Computed values

HISS+SOC gives La2PTe (P4/mmm) (on the lattice of La2AsTe) a density of states within about 0.2 eV of the Fermi energy of 0.290 states/eV per atom and a ⟨vF⟩ of 8.630 10⁵ m/s.